Calculated properties

Calculations on La2Sc2In2O in I4/mmm with SevenNet-l3i5 (machine-learned potential) yield a GH of 15.67 GPa, a VRH Young's modulus of 43.48 GPa, an elastic constant C11 of 86.82 GPa, an elastic constant C12 of 68.65 GPa, an elastic constant C13 of 46.71 GPa and an elastic constant C33 of 84.29 GPa.
With r²SCAN, we obtain for Pb2HgSTeSe in Cm an E_form of -0.41 eV per atom.
With BEEF-vdW, we obtain for CsMnBr3 in P63/mmc (+2% biaxial strain in the (0001) plane) (remark: not the ground state) a net magnetization of 1.00 μ_B/atom.
With LDA, we obtain for Mg2SnSiN4 in I-4 an electron effective mass m* of 0.27 m_e.
Calculations on MnTe in P63/mmc with HSE06 yield a net magnetization of 0.00 μ_B/atom.
With MACE-MPA-0 (machine-learned potential), we obtain for Ge2ZnS2Te in P-3m1 an elastic constant C11 of 33.46 GPa, an elastic constant C12 of 111.9 GPa, an elastic constant C13 of 56.05 GPa, an elastic constant C33 of 103.6 GPa and an elastic constant C44 of 30.78 GPa.
With PBEsol, we obtain for Hf5Co in Cmmm an E_form of 0.05 eV per atom.
With r²SCAN, we obtain for Ti2Co3Al2 in R3m an a of 2.771 angstrom, a length of lattice vector c of 42.59 angstrom, a ρ of 5.743 g/cm3 and a mean nearest-neighbor separation of 2.529 angstrom.
Calculations on KNa2P in R3m with PBEsol yield a lowest Γ-point phonon frequency excluding acoustic modes (imaginary reported as negative) of 77.06 cm⁻¹.
Calculations on 2H-YCuO2 in P63/mmc with RPA@r²SCAN yield an E_form of -2.66 eV per atom.
Calculations on YAuSnS3 in Cmcm (+0.75% biaxial strain parallel to (001)) with HSE06 yield a calculated direct gap Eg,dir of 1.541 eV.
When InSb (F-43m) is measured, the band gap is 0.17 eV (298 K, direct). With r²SCAN, we obtain for wurtzite InSb in P63mc (remark: doubtful: the gap is so narrow that the bands may be crossed or inverted) a calculated direct gap Eg,dir of 0.050 eV.
Calculations on CaCdOS in P63mc (same cell size and shape as CaZnOS) with r²SCAN yield a calculated direct gap Eg,dir of 2.580 eV.
Calculations on tetragonal tungstic oxide in P4/ncc with vdW-DF3-opt1 yield a hole effective mass (harmonic mean over directions) of 1.810 m_e.
With PET-MAD-S 1.6 (machine-learned potential), we obtain for Ga2Al2NAs3 in P-4m2 (+0.75% biaxial strain parallel to (001)) a volume per atom of 19.7 A^3/atom.
With SG4, we obtain for ZnAl4As4Se in R3m a lowest Γ-point phonon frequency excluding acoustic modes (imaginary reported as negative) of 45.81 cm⁻¹.